DFT results

## Y4ZrRu2N [C2/c]
r2SCAN results
volume: 21 A^3/atom

## trirutile magnesium bismuthate
r2SCANh results
magnetic moment per atom: 0.0 Bohr magnetons per atom

## KY2S3 [P-3m1]
r2SCAN results
crystal density: 3.60 g/cc
energy relative to competing phases: 10 meV per atom
cohesive energy of the solid: 5.20 eV atom⁻¹
electronic DOS g(EF): 0.24 per eV per atom

## Te2Se [C2]
r2SCAN results
volume: 33 A^3/atom